Simulation summary

## an extra Co atom in amorphous La2O3, charge +1, mean over cells' lowest sites
r2SCAN results
remark: this method missed its lab check; a learned potential made the glass
distance from Co to its nearest atom: 1.77 Å

## bare Co(0001) surface, gain peak (mostly the wag of CH2 bonded to C and S) in the infrared difference spectrum (after less before, reacting groups only, field normal to the surface, 20 cm-1 line width) of the step EtSH → SEt* + H* (EtSH dissociates at a bond to H), 0.8 nm² cell
r2SCAN+rVV10 results
remark: not checked against measurements; the product may have lower forms
infrared intensity gained (per cell, as that of one line of the same height): 12 km/mol

## hydroxylated monoclinic HfO2(001), with 7.6 bridging OH per nm², C atom (bonded to 2 H, C and S) of intact adsorbed EtSH, coverage 0.95 per nm²
r2SCAN ΔSCF on r2SCAN+rVV10 geometries results
remark: its lab check passed, but had no case like this
core-level C 1s binding energy (from the vacuum level of the adsorbate-free surface, calibrated to one measured line): 290.88 eV

## substitutional H on an O site in amorphous indium tin oxide (In/Sn = 5/1), charge -1, with H bonded to In at 1.87 Å, In at 1.89 Å, and 2.50 Å from the nearest O
r2SCAN results
remark: a learned potential made the glass; this method's wavenumbers just missed their lab check
highest harmonic wavenumber of H: 1392 cm-1
Bader charge of H: -0.40 e

## cleavage of the Ti–O bond by H<sub>2</sub>O<sub>2</sub> (O–O bond retained) in water for the Ti(OH)F<sub>2</sub>-OTi(OH)<sub>3</sub> cluster model of TiO<sub>2</sub>, 3 further explicit waters, etchant at 1 mol/L, a path on which the metal first binds the new group
r2SCAN-D4/SMD//B3LYP-D4 results
remark: this method missed its lab check; the metal has fewer neighbors than in many solids, so may react far more easily than its film; the metal may hold too few waters; ωB97M-V's barriers on metals are below measured ones; forms with a further bridge, which can be much lower, were left out
Gibbs energy barrier at 25 °C (largest rise from the reactants or any minimum reached first): 41.6 kJ/mol
log10 of the Eyring rate per bond in s⁻¹ (25 °C, 1 mol/L of etchant): 5.5

## cubic SrTiO<sub>3</sub> (Pm-3m) doped with Sn on 3.7% of the Ti sites (6.2×10²⁰ cm⁻³), periodic array of neutral dopants, at the undoped r2SCAN lattice, no spin-orbit coupling
r2SCAN results
remark: not checked against measurements; forms that distort the whole host were lower
calculated gap between the doped cell's filled and empty bands (at the sampled k-points): 2.321 eV

## amorphous Al2SiO5, one Kr atom, at one cell's bottleneck, in a ring of 4 Al, 2 Si and 6 O atoms, centred 1.93 Å from the nearest atom of the undisturbed glass, closest contact Kr to O 2.62 Å, at the transition state
r2SCAN+rVV10 results
remark: a learned potential made the glass; bonds of the glass change; one of the path's saddles is unconfirmed, so the barrier may be too low
Bader charge of Kr: -0.02 e
largest displacement of an atom of the glass: 1.09 Å
strain energy of the glass: 1.43 eV
strain energy that stays once the gas is removed: 0.21 eV

## reduced-density amorphous SiO<sub>2</sub>, reaction Si-O + HCl → Si-Cl + H-O of one molecule with one Si-O bond, at one 1.62 Å bond picked as typical, with the attacked Si bonded to 4 O, and the leaving O to 2 Si at an angle of 129° to the bond
transition-state theory on r2SCAN+rVV10 results
remark: not checked against measurements; the glass is a bond-switching model; no tunnelling or back reaction
log10 of the prefactor in s⁻¹ (including the zero-point term, 25 °C): 10.7
log10 of the rate constant in s⁻¹ (once the molecule is beside the bond, 400 °C): -2.8
log10 of the rate per bond in s⁻¹ (in equilibrium with the gas at 1 bar, 400 °C): -7.3
log10 of the prefactor in s⁻¹ (including the zero-point term, 400 °C): 11.1
log10 of the rate constant in s⁻¹ (once the molecule is beside the bond, 900 °C): 3.2
log10 of the rate per bond in s⁻¹ (in equilibrium with the gas at 1 bar, 900 °C): -1.8

## divanadium nitride (V<sub>2</sub>N) [P-31m, trigonal], interstitial O atom (O<sub>i</sub>), another low site, O next to 6 V and 1 N, host N displaced off the lattice sites, 1.89 Å from the nearest ideal V site
r2SCAN results
Bader charge of O: -1.36 e
Bader volume of O: 8.3 Å³

## hydroxylated α-Al<sub>2</sub>O<sub>3</sub> (0001) with a bridging OH density of 15.3 nm⁻², reaction O-H* + Al(OMe)3 → O-Al(OMe)2* + MeOH (first ligand exchange), 1.37 nm² cell
HSE06-D3(BJ)//r2SCAN+rVV10 results
remark: not checked against measurements
adsorption energy before reaction (negative if bound): -2.75 eV
reaction energy (from the separated reactants to the separated products): -1.58 eV
reaction energy (from the separated reactants to the separated products, at the best site found): -2.09 eV
reaction energy (from the separated reactants to the adsorbed products, before desorption): -2.66 eV
desorption energy of the gaseous product: 1.08 eV

## aqueous [Co(C3H4N2)2(H2O)4]³⁺, octahedral, singlet, ligand bound by 2 ring N, protonated at ring N ×2; ligand, in any protonation state: imidazole
B3LYP-D4/C-PCM with no outer waters results
highest harmonic wavenumber: 3771 cm-1

## In-Ga-Zn oxide (amorphous, 1:4:1 metal atomic ratio), O atom (bonded to 3 Ga at 1.88 to 2.00 Å), defect-free, quenched sample 4
r2SCAN with semicore states results
remark: such values missed their lab check; a learned potential made the glass; the sign means little, as η is near 1
quadrupole coupling C_Q of ¹⁷O: -3.18 MHz

## gas-phase reaction WOCl<sub>4</sub> + HN(CH<sub>3</sub>)<sub>2</sub> → WO(N(CH<sub>3</sub>)<sub>2</sub>)Cl<sub>3</sub> + HCl
ωB97M-V//ωB97X-D3(BJ) results
remark: this method missed its lab check on activation energies
activation enthalpy at 298 K (from separated reactants, singlet path): 24.1 kJ/mol

## dissociation of adsorbed CH<sub>3</sub>CH<sub>2</sub>OH into adsorbed CH<sub>3</sub>CHOH and H on CO-precovered Mo(110) (10.7 CO per nm²), 1.12 nm² cell
r2SCAN+rVV10//rev-vdW-DF2 results
remark: the same calculation in rev-vdW-DF2 missed its lab check on clean surfaces' barriers; includes a transfer of charge that depends on the cell, and is probably overstated
reverse activation barrier from the separately adsorbed products: 0.96 eV

## Cl/Si(100)-(2×1) (1 ML, one Cl per dimer atom), Al atom (bonded to H and 2 C, and to Cl of the surface) of intact adsorbed AlHMe2, coverage 0.85 per nm²
r2SCAN ΔSCF on r2SCAN+rVV10 geometries results
remark: its lab check passed, but had no case like this; its calibration, in a metal, may not carry over; at best metastable, as a reacted form is lower
core-level Al 2p3/2 binding energy (from the vacuum level of the adsorbate-free surface, calibrated to one measured line): 78.04 eV

## gallium nitride (GaN), Mn–O complex (Mn<sub>Ga</sub>–O<sub>N</sub>), charge 0, spin 5/2, about Cs symmetry, nucleus: O with 3 Ga at 1.97 to 1.98 Å and 1 Mn at 2.16 Å, part of the defect, 2.16 Å from the atom with the most spin
r2SCAN on HSE06 geometries results
quadrupole coupling eQVzz/h of ¹⁷O: 2.87 MHz
net spin on the atom (in its Voronoi cell): 0.075 electrons